Simulation summary

dissociative ionization of gaseous Co(SiCl3)(CO)2 by electron impact to give Co(CO)2 + SiCl3⁺ + 2 e⁻ was studied in B2GP-PLYP-D3(BJ)//ωB97X-D3(BJ) (remark: not checked against measurements; the double hybrid and the other functionals disagree; a ground state's spin is unsure; spin-contaminated), where its thermodynamic threshold (T = 0 K) equals 9.17 eV. the gas-phase reaction HfCl3(Me-amd) → HfCl3 + Me-amd (Me-amd: N,N'-dimethylacetamidinato) was studied in PBE0-D3(BJ) (remark: not checked against measurements), where its bond dissociation enthalpy, ΔH_298 equals 477.2 kJ/mol and its ΔrS(298 K, 1 bar) equals 171 J/(mol K). Within HSE06 on r2SCAN geometries, an O atom (neighbours Ga at 1.85 Å (which has 3 O), Ga at 1.87 Å (5 O), Ga at 1.95 Å (5 O); 3.43 Å from the defect) at an O vacancy holding one H (charge 0; as H on metal; the missing O was bonded to 3 Ga; nearest metals Ga at 1.8 Å, Ga at 2.2 Å, Ga at 2.2 Å, Ga at 3.0 Å and Ga at 3.2 Å) in a-Ga2O3 (remark: not checked against measurements; a learned potential made the glass; this form is never the stable one in HSE06) is found to have a ¹⁷O a_iso of -47.7 MHz, a smallest-magnitude principal value of the ¹⁷O hyperfine tensor of -40.1 MHz, a principal ¹⁷O HFCC (middle in magnitude) of -40.5 MHz and a ¹⁷O HFC tensor principal value of greatest magnitude of -62.4 MHz. Within PBEsol on HSE06 geometries, the H interstitial next to Au on a lattice site in silicon-I (charge +1, spin 1/2, about C1 symmetry, nucleus: Si with 4 Si at 2.34 to 2.36 Å, 6.05 Å from the atom with the most spin) is found to have a spin density integrated over the atom's Voronoi cell of 0.035 electrons. an isolated system of one neutral copper atom and one neutral lanthanum atom (state: lowest found, energy reference: free atoms) was studied in scalar-relativistic Hartree-Fock (remark: not checked against measurements), where its interaction energy at a separation of 2.2 Å equals 1.807 eV. A substitutional Sn impurity at the As site in cubic boron arsenide (in the q = -1 charge state) was studied in HSE06, where its diagonal element of the isotropic on-site force-constant matrix of Sn equals 19.5 eV/Å². Within r2SCAN+rVV10, wz-GaN with a cation-site Gd concentration of 33.3% ((0001) film, biaxial strain ε = -2%, one quasi-random cation arrangement in a Ga32Gd16N48 cell) (remark: not checked against measurements) is found to have an a lattice parameter of 3.336 Å and a cell length c of 5.465 Å. the [1-100] symmetric tilt grain boundary with boundary plane (11-23) in hcp Ru was studied in LAK + Landauer transport (remark: the same calculation in r2SCAN missed its lab check), where its area-specific resistance equals 0.656 fΩ m², its average probability of electron reflection equals 53.4 % and its ballistic Landauer conductance per unit area equals 0.8137 ×10¹⁵ S/m². Within r2SCAN on r2SCAN+rVV10 geometries, the reaction Si-O + H2O → Si-OH + H-O of one molecule with one Si-O bond in Hf2Si2O5N2 (amorphous) (one representative site, d(Si–O) = 1.59 Å, ∠Si–O–Si = 171°, attacked Si bound to 3 O + 1 N, leaving O to 2 Si) (remark: not checked against measurements; a learned potential made the glass; other bonds change too; the search is unsure in glasses with a metal) is found to have a pre-reaction complex (PRC) formation energy from the free gas molecule and the empty glass host of -1.55 eV. polar orthorhombic (Pca21) ZrO2 with Gd on 6.25% of the cation sites, Si on 3.12% of the cation sites and compensating vacancies on 1.56% of the O sites (stress-free, one quasi-random Zr29Gd2SiO63 cell) was studied in r2SCAN (remark: not checked against measurements), where its ε_∞ (mean) equals 4.90. A native O interstitial next to a substitutional C impurity at the Al site in alpha-alumina (space group R-3c, #167) (charge -3, C1 symmetry, local vibrational mode: the 2nd highest of 3, mainly a stretch of O-C) was studied in PBEsol at r2SCAN's lattice (remark: its lab check passed, but had no case like this), where its harmonic wavenumber equals 1533 cm⁻¹. Within scalar-relativistic r2SCAN, an isolated system of one neutral aluminum atom and one neutral silicon atom (lowest state found, φ defined by V(r) = (Z_1Z_2e²/4πε_0r)φ(r)) (remark: not checked against measurements) is found to have a Coulomb screening function at an internuclear distance of 1.5 Å of 0.00412, a Coulomb screening function at an internuclear distance of 1.6 Å of 0.00249, a Coulomb screening function at an internuclear distance of 1.8 Å of 0.000230, a Coulomb screening function at an internuclear distance of 2 Å of -0.00124 and a Coulomb screening function at an internuclear distance of 2.2 Å of -0.00211. Within r2SCAN+rVV10, pseudomorphic osmium on copper (110) (remark: this method missed its lab check on wetting) is found to have an incremental formation energy per atom of layer 3 vs. unstrained bulk metal of 1.02 eV. S/Mo(110) with 10.7 S atoms nm⁻² adsorbed on the originally clean surface (cell area 0.84 nm²) was studied in r2SCAN+rVV10 (remark: from a provisional projection), where its mean ICOHP of the intact Mo–Mo back bonds before modification, for surface Mo bonded to 2 S of the added atoms equals -2.27 eV and its final-state average ICOHP of the unbroken back bonds to Mo of surface Mo atoms having 2 added S neighbours equals -2.09 eV. Within LC-ωPBE-D3(BJ)/SMD//B3LYP-D4, the water-induced splitting of the Si–N linkage of Si(NH2)F2-N(SiH3)2 (a molecular model of silicon nitride) in aqueous media (microsolvated by 3 additional waters, in pure water, associative channel) (remark: this method missed its lab check) is found to have a ΔG(separated reactants → reactant complex) at 25 °C of 21.0 kJ/mol, a G_rel of the 1st TS (forming Si–O bond, 25 °C, zero at separated reactants) of 35.9 kJ/mol, a ΔG(INT1, adduct) at 25 °C relative to separated reactants of 22.1 kJ/mol, a Gibbs free energy of TS2 (3 H transfers) relative to the separated reactants at 25 °C of 25.7 kJ/mol, a Gibbs free energy of the second intermediate (adduct) relative to the separated reactants at 25 °C of -22.6 kJ/mol and a Gibbs free energy of TS3 (Si-O bond formation) relative to the separated reactants at 25 °C of -5.6 kJ/mol. Within r2SCAN, polar orthorhombic ZrO2 (space group 29) with cation-site Gd at 6.25% and compensating O vacancies on 1.56% of the O sublattice (ε_biax = -1%, (111) film, one Zr30Gd2O63 SQS, monodomain, axes: 1 long, 3 along P (P = 0 in fluorite)) (remark: not checked against measurements) is found to have an elastic constant C11 of 355 GPa, an elastic constant C22 of 385 GPa, an elastic constant C33 of 392 GPa, an elastic constant C23 of 137 GPa, an elastic constant C13 of 120 GPa and an elastic constant C12 of 151 GPa. an O vacancy with added 2 F near the interface of amorphous SiO2 on amorphous InGaZnO4 (0.8 Å into the amorphous InGaZnO4 from interface 1) was studied in HISS (remark: one site in one model; a lower structure may be missing; includes a wider rearrangement of the stack; not checked against measurements), where its −ΔE for the capture of 2 free F atoms, with q = +2 before and after capture equals 6.40 eV and its E_bind(2 F) referenced to free atoms, positive for binding, at E_F = E_V of a-InGaZnO4 equals 6.40 eV. Within ωB97M-V//r2SCAN+rVV10, AlCl3 adsorbed on amorphous SiO2 with 4.1 F per nm² (coverage 0.69 per nm², intact) (remark: not checked against measurements; one small patch, and a learned potential made the glass; counts from the monomer, though the vapour can be largely dimers; the surface is metastable, as it has a lower form) is found to have an adsorbate binding energy E_b (more negative = stronger binding) of -0.89 eV. The reaction AcOH → OAc* + H* (by O-H scission, opening one of the surface's Si-N bonds; AcOH = acetic acid) on a-Si3N4 surface bearing 4.3 NH2 groups and 4.3 NH groups per nm² (supercell area of 1.16 nm²) was studied in r2SCAN+rVV10 (remark: not checked against measurements; its edge-sharing tetrahedra may be unusually reactive; one patch of a glass that a learned potential made; the slab has a lower form), where its final-state energy with products adsorbed, relative to reactants at infinite separation equals -1.29 eV. The H interstitial next to the H interstitial in rutile titanium dioxide (charge +1, spin 1/2, about C1 symmetry, nucleus: O with 3 Ti at 1.89 to 2.04 Å, 2.04 Å from the atom with the most spin) was studied in r2SCAN on HSE06 geometries (remark: this charge is never the stable one), where its ¹⁷O NQCC equals 1.23 MHz and its spin density integrated over the atom's Voronoi cell equals 0.009 electrons. Within r2SCAN, heavily doped InP (F-43m) with 3.7% substitution of P by Si ([Si] = 7.3×10²⁰ cm⁻³) (regular array of uncharged dopant atoms, r2SCAN+rVV10-optimized cell of the undoped host, spin-orbit effects omitted) (remark: not checked against measurements) is found to have an E_V − E_F (undoped host with the same number of holes in jellium) of 0.195 eV. Within HSE06 on r2SCAN geometries, a Zn atom (bonded to 4 O; 2.67 Å from the defect) at interstitial H (charge -1; as a hydroxyl; nearest metals Zn at 2.3 Å, Zn at 2.3 Å, Zn at 2.4 Å, Zn at 2.5 Å and Zn at 2.7 Å) in amorphous In-Zn mixed oxide with a molar In-to-Zn ratio of 1:3 (remark: such values missed their lab check; a learned potential made the glass; it may ionize in a larger cell; metals trap two of the electrons, and in HSE06 such forms are almost never as stable as charge +1; includes a lasting rearrangement of the glass) is found to have a nuclear quadrupole coupling constant C_Q of ⁶⁷Zn of 21.8 MHz. the reaction HI* + O* → OH* + I* on Si-terminated CoSi2(111) was studied in harmonic transition-state theory on rev-vdW-DF2 (remark: this method missed its lab check on barriers), where its log10 of the forward rate constant in site⁻¹ s⁻¹ at 200 °C and unit coverages equals 12.4, its log10 of the forward rate constant in site⁻¹ s⁻¹ at 300 °C and unit coverages equals 12.5, its log10 of the forward rate constant in site⁻¹ s⁻¹ at 400 °C and unit coverages equals 12.6 and its log₁₀(k_−1/s⁻¹), reverse step, per site with θ = 1 for each reacting adsorbate, T = 300 °C equals -1.4. Within LDA on PBEsol geometries, randomly placed Si atoms on Ti sites in TiC (space group Fm-3m) (12.0 per 100 lattice sites, or 24% of the Ti sites) is found to have a Fermi-level DOS per atom of 0.17 states/(eV atom).